First-principles data

| Formula | Symmetry | Case | Theory | Result |
|---|---|---|---|---|
| Cu2Al2Te3S | C2 | nitrogen-for-tellurium substitution, Wyckoff site 4c, atomic coordinates 0.25, 0.72, 0.76 | r2SCAN+rVV10 with HSE06 band edges | acceptor ionization energy (0/1−) 0.06 eV; (0/1−) acceptor level below the conduction band 2.00 eV |
| KLa2Cl7 | Cmmm | - | r2SCAN+rVV10 | La–Cl nearest-neighbor distance 2.78 Å; K–Cl nearest-neighbor distance 3.72 Å |
| IrB | Cmcm | neutral Ir vacancy, Ir-rich | r2SCAN meta-GGA | energy of formation 3.0 eV |
| Ca5(BO3)3F | Cm | Er on Ca's site, site 4b at 0.11 0.38 0.29, in the growth that favours it most | r2SCAN with HSE06 band edges | defect formation energy with E_F halfway between the VBM and CBM -0.51 eV |
| BiZr2O2 (101) | I4/mmm | a half-occupied layer of Bi termination above O | r2SCAN meta-GGA | work function 3.9 eV |
| Ca0.369Mg0.631O | Fm-3m | random alloy | r2SCAN meta-GGA | average first-neighbour Ca–O interatomic distance 2.30 Å; average first-neighbour Mg–O interatomic distance 2.18 Å |
| 2H-WSe2 | P63/mmc | H on Se's site, in the growth that favours it most | r2SCAN+rVV10 with HSE06 band edges | energy of formation for net charge +1 with the electron chemical potential at the VBM 2.12 eV; energy of formation for net charge 0 with the electron chemical potential at the VBM 2.56 eV; energy of formation for net charge -1 with the electron chemical potential at the VBM 3.57 eV |
| TiNbTe4 | P2/m | - | r2SCAN+rVV10 | monolayer thickness t (top to bottom atomic plane) 3.56 Å; relaxation strain of the exfoliated layer 0.0 %; centre-to-centre layer separation in the crystal 6.98 Å; minimum interlayer atom–atom distance 4.01 Å |